Simulation summary

HSE06+BSE gives PF<sub>3</sub> in P6<sub>3</sub> (P = 4 GPa) a binding energy of the first direct exciton of 2.014 eV, a photon energy of the first optically allowed exciton resonance of 5.495 eV and a refractive index at λ = 589 nm from the Bethe–Salpeter equation of 1.656.
HSE06 hybrid DFT predicts that ScAuAl in P-62c ((10-10) biaxial strain, ε = +0.8%) (remark: doubtful: the k-mesh, or the interpolation on it, may be too coarse) has an energy relative to the unstrained structure of 1.297 meV atom⁻¹.